DFT results

HSE06 on r2SCAN geometries gives an O atom (bonded to 2 Ga and 2 Zn; 2.75 Å from the defect) at interstitial H (charge +1; as a hydroxyl; nearest metals Zn at 2.3 Å, Zn at 2.3 Å, Zn at 2.5 Å, In at 2.6 Å and Ga at 2.9 Å) in amorphous InGaZnO4 (remark: such values missed their lab check; a learned potential made the glass) a C_Q(¹⁷O) of 2.77 MHz.
rev-vdW-DF2//r2SCAN+rVV10 predicts that the reaction O-Zr(C5H5)(NMe2)2* + NH2 → O-Zr(C5H5)(NMe2)(NMeCH2)* + NH3 (hydrogen abstraction by a radical; following O-H* + ZrCp(NMe2)3 → O-Zr(C5H5)(NMe2)2* + HNMe2; the grafted Zr is bonded to one O of the surface) on α-cristobalite SiO2(101) slab with 4.9 single Si–OH groups per square nanometer of surface (calculated in a cell of 1.63 square nanometers) (remark: not checked against measurements; depends by tenths of an eV on whether the radical is hydrogen-bonded; depends on whether the radical takes a hydrogen bond) has a forward barrier from the adsorbed state of -0.06 eV, a ΔE_TS (vs. separated reactants) of -0.33 eV, a backward activation energy from the adsorbed product complex of 1.28 eV and an overall kinetic barrier (largest E_later − E_earlier over all pairs of states, counting desorption) of 0.65 eV.
r2SCAN + harmonic transition-state theory gives O(i) diffusion in TaN (space group P-62m) (via kick-out of N by O, along the fastest direction [001], p(O2) = 1 bar, assuming a dilute solution and no compound formation) (remark: not checked against measurements; a lower path may have been missed; beyond the dilute limit, so only a formal value) a base-10 logarithm of the permeability in atoms per meter per second at 100 °C of -17.6, a base-10 logarithm of the permeability in atoms per meter per second at 400 °C of -1.6 and a base-10 logarithm of the permeability in atoms per meter per second at 800 °C of 5.9.
ωB97M-V//r2SCAN+rVV10 with a CCSD(T) cluster correction gives the reaction SiH2CH3* → SiH* + CH4(g) (elimination from an adsorbed fragment; the group's CH3 leaves with one of its own H atoms) at the two atoms of one dimer (Ge-SiH2CH3 and Ge-H) on otherwise H-passivated Si(001)-2×1 surface (cell cross-section 2.36 nm² parallel to the surface) (remark: not checked against measurements) a forward reaction barrier, E_a,fwd of 2.92 eV and a backward barrier from the adsorbed products of 1.21 eV.
r2SCAN-D4//ωB97X-D3(BJ) predicts that the gas-phase dissociative electron attachment e⁻ + ZrCp(NMe2) → ZrCp + NMe2⁻ (remark: not checked against measurements; a ground state's spin is unsure) has a thermodynamic threshold (T = 0 K) of 3.20 eV.
transition-state theory on optB88-vdW//r2SCAN+rVV10 gives the reaction O-H* + MoO2Cl2 → O-MoO2Cl* + HCl at a full inhibitor layer of trimethoxy(propyl)silane (bound by Si(nPr)(OMe)3 + H* → SiC5H13O2* + CH4O; 2.5 per nm²), less one molecule per cell, on amorphous HfO2 with 6.7 OH per nm² (1.19 nm² cell, gas at 10 Pa) (remark: not checked against measurements; an unconfirmed saddle; one patch of a glass that a learned potential made; the separated products may be too high; with estimated vibrations) a log10 of the site-normalised net rate (s⁻¹) at 250 °C, parallel reactions not considered of 4.2, a log10 of the site-normalised net rate (s⁻¹) at 400 °C, parallel reactions not considered of 4.2 and a log10 of the site-normalised net rate (s⁻¹) at 550 °C, parallel reactions not considered of 4.1.
r2SCAN+rVV10 gives a free-standing (011) slab of polar orthorhombic (Pca21) ZrO2 with 8 cation layers (P ∥ c, 3 × (O → NH) per face, 38 Å² cell) (remark: not checked against measurements; it may have no barrier to the lower form; sensitive to the arrangement of H; only metastable; the k-mesh can miss a band edge) an IE (positive polar face) of 4.19 eV, an ionization potential (IP) of the negative polar face of 5.22 eV, a depth of the conduction band minimum below the vacuum level of the positive polar face of 1.06 eV, a χ (P⁻ surface) of 2.08 eV and a computed energy band gap (counting any surface states) of 3.14 eV.
transition-state theory on r2SCAN+rVV10 predicts that the reaction [C4H9O3P]H* + MoOCl4 → [C4H9O3P]MoOCl3* + HCl at a full inhibitor layer of butylphosphonic acid (bound by BuPO3H2 + OH* → PC4H10O3* + H2O; 5.4 per nm²) on amorphous Al2O3 surface with an OH density of 7.2 nm⁻² (1.11 nm² supercell, gas pressure 10 Pa) (remark: not checked against measurements; from a constrained structure, not a true saddle; one patch of a glass that a learned potential made; the reference layer relaxed to a lower form; the slab has a lower form; the true top may be higher; with estimated vibrations) has an Arrhenius activation energy at 400 °C, relative to the adsorbed state of 1.21 eV, a base-10 logarithm of the Arrhenius A factor for reaction from the adsorbed precursor state in s⁻¹ at 400 °C of 12.3, a log10 of the first-order rate constant for reaction of the adsorbed species, in s⁻¹, at 400 °C of 3.2 and a log10 of the reactive sticking coefficient at 400 °C of -10.8.
r2SCAN+rVV10 gives a C atom (in C4H10AlO; bonded to 3 H and C; 2.8 Å above the adsorbate-free surface's top heavy atom) of reacted AlMe2(OiPr) (split into C4H10AlO (on Mo) and CH3 (on Mo)) on clean Mo(110) (surface concentration Γ = 0.89 nm⁻²) (remark: other products may be lower) a shortest C–H bond of 1.09 Å, a length of the longest carbon–hydrogen bond of 1.11 Å and a C–C bond length of 1.51 Å.
B2GP-PLYP-D3(BJ)//ωB97X-D3(BJ) predicts that O-atom loss on electron ionization of gaseous TeOCl2 (products: TeCl2⁺ + O + 2 e⁻) (remark: not checked against measurements) has a thermodynamic threshold (T = 0 K) of 12.46 eV.
r²SCAN predicts that zirconium at the (10-12)[1-210] symmetric tilt grain boundary in hcp ruthenium (most open Ru substitutional site, solute coverage 1/0.69 nm⁻²) (remark: this method missed its lab check) has an impurity segregation energy with respect to the substitutional position in bulk Ru (negative = attractive) of -1.01 eV.
HSE06 on r2SCAN geometries gives Bi substituting for Si at the 90° Shockley partial in Si (space group Fd-3m) (Burgers vector 1/6⟨112⟩, line along ⟨110⟩, glide plane (111), core structure: glide set, with the double-period reconstruction, one defect per 15.4 Å of line) (remark: the same calculation in r2SCAN missed its lab check) a dislocation binding energy for a Fermi level 0.09 eV above the valence band maximum, positive if attractive of 0.46 eV and a dislocation binding energy for a Fermi level 0.97 eV above the valence band maximum, positive if attractive of 0.46 eV.